| compound | symmetry | system | theory | net magnetization [Bohr magnetons per atom] |
|---|---|---|---|---|
| ordered Ba₀.₅Ca₀.₅RuO₃ | P4/mmm | on the lattice of BaCaSn2O6 | DFT (LDA) | 0.3 |
| Fe₃Co₃Cd₂C₂ | P4mm | - | DFT-PBEsol | 0.5 |